PBE+D3(BJ) predicts that a sheet of Ga2SeS (space group P63mc) (1 layer) has a ΔE_f of -0.6 eV atom⁻¹.
SevenNet-l3i5+D3(BJ) (machine-learned potential) predicts that YAlO3 (space group R-3c, no. 167) has a ΔE_f of -3.4 eV atom⁻¹. In experiments on YAlO3 (perovskite, Pnma), the formation enthalpy is -1813.4 kJ/mol, or -3.7589 eV/atom (298 K).
rSCAN gives Hf4NbC3N2 (space group Imm2, no. 44) (remark: doubtful: it includes the strain energy of another functional's geometry) a ΔE_f of -1.5 eV atom⁻¹.
DFT-r2SCAN gives RuC2 (space group Pmmn, no. 59) a ΔE_f of 0.5 eV atom⁻¹.
PET-OMat-S (machine-learned potential) gives ScHfSi (space group P6_3/mmc, no. 194) a ΔE_f of -0.5 eV atom⁻¹.
MACE-MPA-0 (machine-learned potential) gives chalcopyrite CuAlSe2 (space group I-42d, no. 122) a ΔE_f of -0.6 eV atom⁻¹.
DFT (LDA) gives MoN (space group P6_3/mmc, no. 194) a ΔE_f of -0.8 eV atom⁻¹. When MoN (phase not stated) is measured, the formation enthalpy is -70 kJ/mol.
PET-OMat-S (machine-learned potential) predicts that defect stannite ZnIn2Se4 has a ΔE_f of -0.6 eV atom⁻¹.
PET-OMat-S (machine-learned potential) gives In3GaN3As (space group P3m1) a ΔE_f of 0.1 eV atom⁻¹.
rSCAN predicts that gamma-SnF2 (remark: doubtful: it includes the strain energy of another functional's geometry) has a ΔE_f of -2.4 eV atom⁻¹. Measurements on SnF2 (monoclinic, C2/c) find a formation enthalpy of -649 kJ/mol.
PBE+D3(BJ) gives HfZrTaSe6 (space group P312, no. 149) a ΔE_f of -1.1 eV atom⁻¹.
MS2 predicts that PbSnO3 (space group R3c, no. 161) (remark: doubtful: it includes the strain energy of another functional's geometry) has a ΔE_f of -1.6 eV atom⁻¹.
WC gives Ti5NiPd2Si8 (space group Pm, no. 6) (remark: doubtful: it includes the strain energy of another functional's geometry) a ΔE_f of -0.6 eV atom⁻¹.
PBE+D3(BJ) gives rhombohedral Ca3SiO5 (space group R3m) (remark: doubtful: it includes the strain energy of another functional's geometry) a ΔE_f of -3.1 eV atom⁻¹. Experimentally, it has a formation enthalpy of -700.6 kcal/mol (hatrurite).
MACE-MPA-0 (machine-learned potential) predicts that Mg2Zn2Te3Se (space group R3m, no. 160) has a ΔE_f of -0.7 eV atom⁻¹.
MACE-MPA-0+D3(BJ) (machine-learned potential) gives Bi4AsTe4Cl (space group C2/m, no. 12) a ΔE_f of -0.3 eV atom⁻¹.